Q: What does DFT (r2SCAN) give for Y2Ni2Au (P4/mbm)?
A: The permittivity at 633 nm (ε1) is -5.2 and the permittivity at 633 nm (ε2) is 19.

Task: estimate the DFT (r2SCAN) result for La12MgGe5 (Immm, orthorhombic).
Answer: mean Bader basin volume (La) 31.3 Å³, mean Bader basin volume (Mg) 39.7 Å³ and mean Bader basin volume (Ge) 31.5 Å³

Q: What does DFT (r2SCAN) give for La2GaAl7 (P4mm)?
A: The bulk modulus is 74 GPa.

Q: What does DFT (r2SCAN) give for Rh2TaGe (I4/mmm, tetragonal)?
A: The unscreened plasma energy of free electrons is 4.35 eV, the least unscreened plasma energy over polarisations is 4.17 eV, the lowest plasmon is 17.95 eV, the sunlight absorbed by an opaque piece is 46 %, the daylight through a 10 nm film is 20 % and the width of hyperbolic range is 0.00 eV.